Computed values

2H-aluminum nitride, (H<sub>i</sub>–B<sub>Al</sub>) defect complex, charge 0, spin 1/2, about Cs symmetry, nucleus: N with 1 B at 1.60 Å and 3 Al at 1.92 to 1.93 Å, 1.6 Å from the atom with the most spin, mean of 2 alike by HSE (remark: this charge is never the stable one) → principal ¹⁴N hyperfine value (smallest in size) 6.02 MHz, principal ¹⁴N hyperfine value (middle in size) 6.52 MHz, principal ¹⁴N hyperfine value (largest in size) 13.6 MHz, core-polarization part of the isotropic ¹⁴N hyperfine coupling -1.29 MHz